Computed values

Q: What does rMS-RPBEl give for a (100)-oriented orthorhombic Zn$_{5}$Se$_{2}$Te$_{3}$ surface [Imm2, No. 44] (8.3 Å thick film)?
A: The ionisation energy is 5.35 eV.

Task: estimate the TASK result for HgSnSe [P3m1].
Answer: calculated smallest valence-to-conduction band gap at the same k-point 1.570 eV